tetragonal MgCdS2 (I-42d) by PBEsol -> largest normal-mode wavenumber at the simulation cell's Brillouin-zone center 346.8 cm-1
orthorhombic K4Cu4Se3S (Imm2) by PET-MAD-S 1.6 (machine-learned potential) -> K0 39 GPa
rhombohedral TaPdS2 (R-3m), at the lattice parameters of VPdS2 by PBEsol -> average nearest-neighbor distance 2.216 Å, average of the 6 shortest interatomic distances from the Ta site 2.376 Å
trigonal AlBP2 (P3m1) by PBEsol -> lowest ω_opt(Γ) (< 0 if imaginary) 119.5 cm-1, mean κ_lat (T = 300 K) 56.65 W m-1 K-1, phonon thermal conductivity perpendicular to the c-axis at room temperature 59.43 W m-1 K-1, lattice thermal conductivity in the c direction at room temperature 51.09 W m-1 K-1, isotopically pure lattice thermal conductivity κ_pure at room temperature, averaged over x, y and z 57.44 W m-1 K-1
ZrTaN2 (P-3m1) by LDA -> volume per atom 11.1 A^3/atom
Pd2InGa (Fm-3m) by SevenNet-0 (machine-learned potential) -> lowest ω_opt(Γ) (< 0 if imaginary) 51.76 cm-1
hexagonal Na2AgCuTe2 (P-6m2) by PBEsol -> VRH shear modulus G 15.78 GPa, E_Hill 40.82 GPa, single-crystal elastic constant C11 100.2 GPa, single-crystal elastic constant C12 53.14 GPa, single-crystal elastic constant C13 14.55 GPa
monoclinic Pb2HgSn3Se6 (C2/m), -1% strain applied along the [010] axis by HSE06 -> volume per atom 28.0 A^3/atom
monoclinic Pb4AtI7 (Cm) by rev-vdW-DF2 (remark: doubtful: it includes the strain energy of another functional's geometry) -> formation energy from the elements -0.91 eV/atom
orthorhombic Sn3Ge2 (Imm2) by r2SCAN -> longest Sn bond length in the first coordination shell 2.798 Å
rhombohedral ZrSn2S3Se3 (R3) by OFR2 -> electron band mass 0.56 m₀
Li3AlGa2O6 (C2/m) by r2SCAN -> calculated Eg (direct) 5.657 eV
rhombohedral LaPO3 (R3m) by PBEsol -> volume per atom 15.7 A^3/atom
hexagonal AgYZn4 (P6/mmm) by PBEsol -> in-plane ρλ product 11.34 10⁻¹⁶ Ω m², ρ × λ parallel to the c axis 12.72 10⁻¹⁶ Ω m², ν_VRH 0.310, isotropic aggregate VP 4.347 km s⁻¹, shear sound speed (polycrystalline) 2.282 km s⁻¹, Debye temperature (elastic) 295.4 K
rhombohedral Sn2STe (R-3m) by HSE06 -> volume per atom 28.1 A^3/atom
trigonal MgCd2Se3 (P3m1) by HSE06 -> calculated band-gap energy 1.92 eV